Computed values

At the DFT (r2SCAN) level, Ho2PdO4 (holmium palladium oxide) (Cmce) shows a formation energy of -3.0 eV per atom. At the r2SCAN+rVV10 level, La3HfO (lanthanum hafnium oxide) (Pm-3m) shows a density of 7.87 g/cm³, an energy above competing phases of 129 meV/atom, a cohesive energy of 5.57 eV/atom and a states at Fermi level of 0.86 per eV per atom. According to hybrid DFT (HSE06), Rb2NaInCl6 (rubidium sodium indium chloride) (Fm-3m) has a calculated least direct gap of 4.64 eV. According to DFT (r2SCAN), the (101) LaNi2SbAs surface (P4/nmm) (nonmagnetic calculation) has a surface energy of 1.0 J/m². At the r2SCAN+rVV10 level, Tl4Nb4O13 (F-43m) shows a magnetic moment of 0.1 μB per atom. At the DFT (r2SCAN) level, ZnInGaO4 (R3m) shows an electronic permittivity by r2SCAN of 4.06. Experiment gives ZnInGaO4 (phase not stated) an electronic permittivity of 3.6. According to DFT (PBEsol), L12 ScAl3 (Pm-3m) has a mean energy of a set of vacancies of 1.30 eV. According to DFT (r2SCAN), the (10-11) surface of CuAuSn (P63/mmc) (remark: perhaps lowered by a distortion) has a surface energy of 0.0 J/m². At the DFT (r2SCAN) level, Sc5O2 (scandium oxide) (C2/m) shows a bulk modulus of 102 GPa. At the DFT (r2SCAN) level, the (310) facet of Ba3Bi4O12 (barium bismuth oxide) (Im-3m) shows a surface energy of 0.8 J/m². At the DFT (r2SCAN) level, the (201) facet of Ti4C3 (titanium carbide) (C2/m) shows a surface energy of 2.5 J/m². According to r2SCAN+rVV10, the (011) facet of AgZnGaSe3 (silver zinc gallium selenide) (C2221) has a surface energy of 0.5 J/m².